CaScSb in No. 129
functional: DFT-HSE06
density of states within about 0.2 eV of the Fermi level: 0.291 states/eV per atom
shear modulus (Hill average): 36.68 GPa
Young's modulus (Hill average): 89.20 GPa
elastic constant C11: 93.51 GPa
elastic constant C12: 38.51 GPa
elastic constant C13: 25.63 GPa

NbTiSi in Fmmm
functional: SOGGA
volume: 15.5 Å³/atom

LaPdSn in No. 194
functional: DFT-HSE06
volume: 25.0 Å³/atom

ZrAgPdAu in No. 47
functional: DFT-PBEsol
transverse speed of sound in a polycrystal: 1.423 km/s
elastic Debye temperature: 185.4 K

CaMg3SnN4 in Cm
functional: DFT-PBEsol
volume: 13.7 Å³/atom

Ba3MgN2O in P4/mmm
functional: DFT-r2SCAN
formation energy: -1.14 eV/atom

NbAl in Cmmm
functional: MS-B86bl
volume: 16.7 Å³/atom

MgIrZn in No. 38
functional: DFT (LDA)
density of states within about 0.2 eV of the Fermi level: 0.250 states/eV per atom